{"formula": "LuCoBN", "sg": "P4/nmm", "xc": "PBEsol", "remark": "without LO-TO splitting", "top zone-centre optical mode [cm^-1]": 954}
{"formula": "Ta2Pb2CGe3", "sg": "Pmm2", "xc": "PBEsol", "electronic DOS in a window of about ±0.2 eV centered on the Fermi energy [states/eV per atom]": 0.459}
{"formula": "Ca₂Co₃Au", "sg": "R-3m", "case": "-2% isotropic strain within the (10-10) plane", "xc": "HSE06", "computed bandgap [eV]": 0.0}
{"formula": "ordered Zn₀.₂₅Cd₀.₇₅O", "sg": "Pm-3m", "xc": "LDA", "remark": "doubtful: the cell and its end members may not have kept one structure", "mixing enthalpy with respect to Fm-3m ZnO and Fm-3m CdO [meV/atom]": 78.02}